First-principles data

Calculations on Li2ZnSiSe4 (I-42m) with r²SCAN+rVV10 yield an energy separation to the next conduction band at the CBM of 0.61 eV, a minimum VB1–VB2 splitting over states near the VBM of 0.40 eV, a minimum eigenvalue of the hole effective-mass tensor of 0.79 m₀, a splitting between the spin-up and spin-down valence band maxima of 0.00 eV and a splitting between the top two valence bands at the VBM of 0.43 eV. Calculations on ScSbS3 (P21/m) with r²SCAN+D4 yield a calculated density of 3.74 g cm⁻³ and an E_hull (compound itself excluded from the hull) of 48 meV per atom. With r²SCAN, we obtain for TaAl (P4/mmm) a net magnetic moment μ of 0.00 μ_B/atom. Calculations on the (010) surface of Ti6VIr5 (Cmmm) with r²SCAN yield a surface energy γ of 2.16 J/m^2. Calculations on Y4Au3Ge (Pmm2) with G0W0@r²SCAN yield a G0W0 electron lifetime at 2 eV of 3.8 fs, an electron λ_inel (2 eV, G₀W₀) of 1.3 nm, an electron λ_inel (5 eV, G₀W₀) of 0.3 nm, an inelastic lifetime τ of 2 eV holes in the G0W0 approximation of 3.2 fs and a hot-hole inelastic mean free path λh at 2 eV from one-shot GW of 1.2 nm. With r²SCAN, we obtain for KPd2Pb2 (C2/m) a modulus of rigidity of 12 GPa and an E of 33 GPa. With r²SCAN, we obtain for Zr6ZnTe2 (P-62m) a ΔEf of -0.61 eV atom⁻¹. With r²SCANh, we obtain for GaSiO3 (P-31m) an atomic volume of 11.3 Å³ per atom. With PBEsol, we obtain for the La4GeTe3(010) surface (Cmmm) a surface energy γ of 0.55 J/m^2. Calculations on Sc12MgCo5 (Immm) with r²SCAN yield a calculated density of 4.01 g cm⁻³, an E_hull (compound itself excluded from the hull) of 48 meV per atom, an E_coh per atom of 4.23 eV atom⁻¹ and a N(EF) of 0.82 per eV per atom. Calculations on CaPd2Al (P63/mmc) with r²SCAN yield a ΔEf of -0.80 eV atom⁻¹. Calculations on Mg2InGe2 (P4/mbm) with r²SCAN, with independent particles yield an Im(ñ) of the film at 193 nm of 2.17 and a film n at 193 nm of 0.48. With HSE06, we obtain for Ba2Mg(BO3)2 (R-3m) a calculated direct gap Eg^dir of 6.55 eV, a calculated density of 5.03 g cm⁻³ and an E_hull (compound itself excluded from the hull) of -13 meV per atom. Calculations on Co2ZrAl (Fm-3m) with r²SCAN+DMFT at 600 K with a fixed double counting yield a relative resistivity variation (assumed scattering rate 1/τ → 0.1/τ) of 44 % and a paramagnetic-state electron thermal conductivity at 600 K from dynamical mean-field theory of 12.7 W/(m K). Calculations on ordered Mg0.6Hg0.4Se (I-4m2) with r²SCAN+rVV10 (remark: without LO-TO splitting) yield a highest Γ-point phonon frequency of 320 cm-1. Calculations on MnNi5As (P4/mmm) with r²SCAN+rVV10 yield an atomic volume of 11.9 Å³ per atom. Calculations on BeZnGe2As4 (I-42m) with HSE06 yield a HSE06 BTE lattice thermal conductivity κL in the best-conducting direction at 300 K of 32.39 W/(m K). Calculations on the Mn5Co(131) surface (Cmmm) with r²SCAN yield a work function φ of 4.44 eV. Calculations on ordered Hf0.5Ti0.5N (R-3m) with r²SCAN yield a modulus of rigidity of 178 GPa and an E of 439 GPa. With AMSET without the carriers' screening of phonons (r²SCAN's bands fitted to HSE06's, with spin-orbit coupling), we obtain for MgZnTeS (R3m) a hole mobility at 600 K (AMSET) of 32 cm2/V·s, a (S²σ)_max for hole doping (AMSET, T = 600 K) of 7.2 μW/(cm K²), a p-type Seebeck coefficient S (10¹⁹ cm⁻³, 600 K, AMSET) of 325 uV/K, a figure of merit zT at 600 K and optimal hole doping, using an assumed value of κl of 0.35, an AMSET hole mobility along the second-best axis at 600 K of 47 cm2/V·s and a polar optical phonon scattering rate of holes in the pure crystal at 600 K of 133.5 per ps. With r²SCAN, we obtain for VNi15Al4 (P4/mmm) (remark: the magnetic order is undecided) a largest atom-resolved magnetic moment of 0.38 μB, a μ0M of 0.14 T, a magnitude of the spin polarisation of the Fermi-level density of states of 64 % and an energy change from FM to the most stable non-FM ordering of 0.0 meV per magnetic atom. With r²SCAN, we obtain for Y2WO6 (P2/c) a lattice thermal conductivity along the most conductive direction at 300 K (BTE, r2SCAN) of 5.72 W/(m K). Calculations on La4InSb2 (I-42d) with r²SCAN+rVV10 yield a calculated density of 6.59 g cm⁻³, an E_hull (compound itself excluded from the hull) of 21 meV per atom, an E_coh per atom of 4.67 eV atom⁻¹ and a N(EF) of 0.86 per eV per atom. With r²SCAN+rVV10, we obtain for CrReO4 (C2/m) a visible light transmittance of a film 10 nm thick of 57 %, a quasi-static Q_LSPR (−ε1/ε2) at 633 nm of 0.00, an optical reflectivity at a wavelength of 633 nm of 34 %, a polarised reflectance contrast ΔR at 633 nm of 25 points and a color coordinate difference a* − b* of -4.9.